Computed values

With vdW-DF-C09, we obtain for PtSBr₂ (space group P2₁/m) (+2% (100) biaxial strain) (remark: without LO-TO splitting) an ω_max(Γ) of 366 1/cm.
Calculations on Ba₂Nb₂O₇ (space group C2/m) (+3% strain along the [010] axis, no transverse cell relaxation) with PBEsol (remark: without LO-TO splitting) yield an ω_max(Γ) of 875 1/cm.
Calculations on KLi₂P (space group Pmmn) with PET-OMAD-S+D3(BJ) (machine-learned potential) (remark: without LO-TO splitting) yield an ω_max(Γ) of 500 1/cm.
Calculations on Ga₄N₃Sb (space group Pm) with PBEsol (remark: without LO-TO splitting) yield an ω_max(Γ) of 710 1/cm.
Calculations on VSTe (space group P3m1) with HSE06+D3(BJ) (remark: doubtful; without LO-TO splitting) yield an ω_max(Γ) of 378 1/cm.
Calculations on ordered Hg₀.₂Zn₀.₈Te (space group I4̄m2) (at a pressure of 8 GPa) with Stillinger-Weber (force field) (remark: without LO-TO splitting) yield an ω_max(Γ) of 304 1/cm.
With r2SCAN, we obtain for TaCr2 (space group Fd-3m) (remark: without LO-TO splitting) an ω_max(Γ) of 416 1/cm.
With PET-MAD-S 1.6 (machine-learned potential), we obtain for K2Na2SeTe (space group P4mm) (remark: without LO-TO splitting) an ω_max(Γ) of 207 1/cm.
With PET-MAD-S 1.6+D3(BJ) (machine-learned potential), we obtain for Cd4SSe2Te (space group I-42m) (remark: without LO-TO splitting) an ω_max(Γ) of 265 1/cm.
Calculations on CaRhNiSi₂ (space group I4̄m2) with r2SCAN (remark: without LO-TO splitting) yield an ω_max(Γ) of 379 1/cm.
With PBEsol, we obtain for ordered Hf₀.₅Ti₁.₅N (space group Imma) (remark: without LO-TO splitting) an ω_max(Γ) of 644 1/cm.
With PET-OMat-S (machine-learned potential), we obtain for HfMnCuRh (space group F4̄3m) (remark: without LO-TO splitting) an ω_max(Γ) of 186 1/cm.
Calculations on Cu₂ZnSiS₂Se₂ (space group Fmm2) (-3% (001) biaxial strain) with r2SCAN (remark: without LO-TO splitting) yield an ω_max(Γ) of 479 1/cm.
Calculations on VMoN (space group P4/nmm) (fixed NbMoN cell) with HISS (remark: without LO-TO splitting) yield an ω_max(Γ) of 615 1/cm.
With optB88-vdW, we obtain for SiSeH2 (space group Cm) (remark: without LO-TO splitting) an ω_max(Γ) of 4141 1/cm.
With r2SCAN, we obtain for In₂AlGaPAs₃ (space group Cm) (remark: without LO-TO splitting) an ω_max(Γ) of 385 1/cm.